First-principles data

Within r²SCAN, Ag₃Cd (I4/mmm) is found to have a bulk modulus B0 of 96 GPa.
In the lab, InTaO4 (wolframite, P2/c) shows a bulk modulus of 179 GPa. InTaO₄ (indium tantalate) (Pbcn) was studied in r²SCAN, where its bulk modulus B0 equals 219 GPa.
BaMg₄Si₂ (P4₂/mnm) was studied in r²SCAN, where its bulk modulus B0 equals 48 GPa.
CsGd₂CuS₄ (Cmcm) was studied in r²SCAN, where its bulk modulus B0 equals 56 GPa.
Hf5GaSn3 (P63/mcm) was studied in r²SCAN, where its bulk modulus B0 equals 124 GPa.
Th2SnN2 (I4/mmm) was studied in r²SCAN, where its bulk modulus B0 equals 62 GPa.
AcNbO4 (I41/a) was studied in r2SCAN+rVV10, where its bulk modulus B0 equals 113 GPa.
Within r²SCAN, Sr3Al2P4 (C2/c) is found to have a bulk modulus B0 of 56 GPa.
η-Hf₃N₂ (R3̄m) was studied in r2SCAN+rVV10, where its bulk modulus B0 equals 227 GPa.
CaMnSe₂ (R3̄m) was studied in r2SCAN+rVV10, where its bulk modulus B0 equals 63 GPa.
AgMgGaTe₃ (Cc) was studied in r2SCAN+rVV10, where its bulk modulus B0 equals 44 GPa.
La3AlCl3 (Pm-3m) was studied in r2SCAN+rVV10, where its bulk modulus B0 equals 47 GPa.